Computed values

Ba3MgO4 (Amm2) | r²SCAN | density 5.25 g/cm³ | energy above competing phases 226 meV/atom | cohesive energy 4.99 eV/atom